Calculated properties

HSE run on H1 In1 O1 Se1 [P21/m, no. 11] finished: calculated electronic band gap = 1.79 eV
HISS+SOC run on Al1 As1 In1 Sb1 [Pmm2, no. 25] finished: calculated electronic band gap = 1.12 eV
r²SCAN run on C1 N3 V4 [Cmm2, no. 35] finished: calculated electronic band gap = 0.00 eV
LDA run on As1 Nb4 P3 [Pmm2, no. 25], biaxially strained by -4.5% in the (001) plane finished: calculated electronic band gap = 0.00 eV
HSE06+D3(BJ) run on Se2 V1 Zn1 [P-4m2, no. 115], using the VMnSe2 cell parameters finished: calculated electronic band gap = 0.00 eV
LDA run on Cu2AlGaS4 [I-4] finished: calculated electronic band gap = 1.15 eV
HSE run on La1 Ta1 Te4 [Cmc21, no. 36] finished: calculated electronic band gap = 0.00 eV
HSE run on As1 Ga2 In2 Sb3 [P3m1, no. 156], biaxially strained by -1.5% in the (0001) plane finished: calculated electronic band gap = 0.00 eV
r²SCAN run on Br6 Cs1 Ge1 Sb1 [P312, no. 149] finished: calculated electronic band gap = 2.99 eV
HSE run on Bi1 Cu1 Pb1 [F-43m, no. 216] finished: calculated electronic band gap = 0.00 eV
LDA run on YAg2Zn2 [I4/mmm], +2.4% biaxial strain in the (110) plane finished: calculated electronic band gap = 0.00 eV
PBEsol+DMFT run on Au5 Mn1 [P-62m, no. 189] finished: calculated electronic band gap = 0.00 eV
PBE0+SOC run on Cs1 Cu1 Se1 [Cmcm, no. 63], under uniaxial strain of +2.4% in the [100] direction finished: calculated electronic band gap = 3.38 eV
HSE run on S1 Sr3 Te2 [P-3m1, no. 164], using the Ba3STe2 cell parameters finished: calculated electronic band gap = 2.76 eV
HSE run on L12 CrPt3 [Pm-3m], +0.75% biaxial strain in the (110) plane finished: calculated electronic band gap = 0.00 eV
TASK run on MoTe2 [P-6m2] finished: calculated electronic band gap = 1.15 eV [experiment: MoTe2 (2H, P63/mmc): band gap = 1.0 eV]